crystal & space group & system & functional & average nearest-neighbor distance [angstrom] & slab thickness between the outermost nuclei [angstrom] & shortest nearest-neighbor distance [angstrom] \\
\hline
Sc2InAl3N6 & P31m & (10-10) surface, 14.8 Å film & PBEsol & 1.926 & 13.50 & 1.819 \\